Computed values

Y₂CuGa₈ [No. 123] by GGA-PBEsol => density of states within about 0.4 eV of the Fermi level 0.373 states/eV per atom
TiV₄Si₃ [No. 140], -1.2% biaxial strain in the (001) plane by GGA-PBE (remark: doubtful: the average over energy may be far from the value at the Fermi level itself, and can even change the other way) => density of states within about 0.4 eV of the Fermi level 0.862 states/eV per atom
La₄C₂N₅ [No. 12] by GGA-PBE => density of states within about 0.4 eV of the Fermi level 0.261 states/eV per atom
CrN [I4/mmm] by GGA-PBE (remark: doubtful) => density of states within about 0.4 eV of the Fermi level 0.505 states/eV per atom
LiCuZr₄Sb₆ [No. 121], -3% uniaxial strain along [110] by GGA-PBE => density of states within about 0.4 eV of the Fermi level 0.560 states/eV per atom
Co₃Ni₂Si₁₀ [No. 166], -2% uniaxial strain along [1-100] by r²SCAN => density of states within about 0.4 eV of the Fermi level 0.209 states/eV per atom, energy relative to the unstrained cell 3.571 meV/atom, uniaxial stress, positive in tension -4.663 GPa
Hf₅NbC₆ [No. 12], +1% biaxial strain in the (001) plane by r²SCAN => density of states within about 0.4 eV of the Fermi level 0.162 states/eV per atom, mean in-plane stress, positive in tension 5.766 GPa
CsW₃O₉ [No. 191], -1% uniaxial strain along [0001] by GGA-PBEsol => density of states within about 0.4 eV of the Fermi level 0.122 states/eV per atom, energy relative to the unstrained cell 2.726 meV/atom, uniaxial stress, positive in tension -5.928 GPa
RuV₃O₈ [No. 65], -1.5% uniaxial strain along [001], other dimensions held by GGA-PBE (remark: doubtful) => density of states within about 0.4 eV of the Fermi level 0.535 states/eV per atom, spin polarisation near the Fermi level 40.14 %, largest spin moment on one atom 0.544 μB, energy relative to the unstrained cell 2.442 meV/atom, uniaxial stress, positive in tension -4.856 GPa
mercury chromium sulfide [No. 227] by LDA => density of states within about 0.4 eV of the Fermi level 0.270 states/eV per atom, spin polarisation near the Fermi level 82.39 %, largest spin moment on one atom 2.653 μB; vs observed: ordered moment 2.71 μB (for Cr, 4.2 K)
Ti₂VWSi₈ [No. 21], -3% biaxial strain in the (001) plane by GGA-PBE => density of states within about 0.4 eV of the Fermi level 0.363 states/eV per atom, energy relative to the unstrained cell 34.37 meV/atom, mean in-plane stress, positive in tension -13.97 GPa
NbSiCSn [No. 156] by LDA => density of states within about 0.4 eV of the Fermi level 0.592 states/eV per atom
Hf₂ZrNbO₈ [No. 25] by LDA (remark: doubtful) => density of states within about 0.4 eV of the Fermi level 0.257 states/eV per atom
ordered Hf₀.₅Zr₀.₅Mn₂ [No. 186], spins ferromagnetic by r²SCAN+rVV10 => density of states within about 0.4 eV of the Fermi level 0.830 states/eV per atom, spin polarisation near the Fermi level 22.69 %, largest spin moment on one atom 2.178 μB
TaSi5C3Ge3 [Cm] by GGA-PBEsol => density of states within about 0.4 eV of the Fermi level 0.320 states/eV per atom
MnVO4 [Cmcm], -3% uniaxial strain along [100] by LDA => density of states within about 0.4 eV of the Fermi level 0.427 states/eV per atom, spin polarisation near the Fermi level -77.23 %, largest spin moment on one atom 1.921 μB, energy relative to the unstrained cell 5.485 meV/atom, uniaxial stress, positive in tension -5.301 GPa